compound & space group & theory & average linear TEC at T = 1000 K [ppm/°C] \\
\hline
cubic triiron silicide & No. 225 & r2SCAN & 18.8 \\